oxygen at an interstitial site near the junction of monoclinic-phase HfO2(001) and amorphous SiO2 (0.3 Å into the monoclinic HfO2 from interface 2, bonded to 2 Si at charge +2, bonded to 2 Si at charge -2) was studied in HSE06 (remark: one site in one model; a metastable level; the defect moves or rebonds away from this site; this method missed its lab check; includes rebonding), where its vertical level above the valence band of monoclinic HfO2, charge -1 to 0 equals 0.33 eV, its relaxation energy after the vertical transition from charge -1 to 0 equals 2.46 eV and its configuration coordinate displacement ΔQ for the 0/-1 transition equals 5.1 amu^½ Å.